Computed values

With HSE06-D3(BJ)//r²SCAN+rVV10, we obtain for the reaction O-H* + Ti(C5Me5)(OMe)3 → O-Ti(C5Me5)(OMe)2* + MeOH (first ligand exchange) on hydroxylated anatase TiO2(001), with 4.7 terminal OH per nm² (1.28 nm² cell) (remark: not checked against measurements) a reactant adsorption energy (negative if bound) of -1.54 eV, an energy of the separated products relative to the separated reactants of -0.71 eV, a reaction energy at the most stable site found, from separated reactants to separated products of -1.20 eV, a reaction energy to the adsorbed product state, referenced to the separated reactants, before desorption of -1.15 eV and an energy cost of desorbing the gaseous product from the surface of 0.44 eV.
Calculations on the reaction O-NbF4* + H2O → O-NbF3(OH)* + HF (co-reactant's ligand exchange; following O-H* + NbF5 → O-NbF4* + HF; the grafted Nb is bonded to one O and one OH of the surface) on α-cristobalite SiO2(101) with 4.9 single silanols per nm² (1.63 nm² cell) with rev-vdW-DF2//r²SCAN+rVV10 (remark: not checked against measurements) yield an E_ads before reaction (negative = bound) of -0.90 eV, a reaction energy with reactants and products at infinite separation of 0.43 eV, a reaction energy from separated reactants to separated products at the most favorable site found of 0.18 eV, a ΔE_rxn from separated reactants to products still adsorbed on the surface of -0.08 eV and a ΔE for desorption of the volatile product of 0.51 eV.
With ωB97M-V//r²SCAN+rVV10, we obtain for the reaction H2S(g) → SH* + H* (dissociative adsorption; SH goes to the Ga atom and H to the As atom) at two bonded surface atoms (bare Ga and bare As) on clean GaAs(110) (1.35 nm² cell) (remark: not checked against measurements) a reactant adsorption energy (negative if bound) of -0.76 eV and an E_rxn (product vs. separated reactants) of -0.94 eV.
With RPBE//r²SCAN+rVV10, we obtain for the etch step CH3Cl(g) → CH3 (on 3 Ti) + Cl (on 3 Ti) (CH3Cl breaking its C-Cl bond) on clean Ti(0001) (surface unit cell of 1.19 nm²) (remark: not checked against measurements; its electronic state is in doubt; r2SCAN+rVV10's magnetism here may be an artefact) a reactant adsorption energy before reaction (negative means binding) of -0.08 eV and a product energy with respect to the separated reactants of -3.29 eV.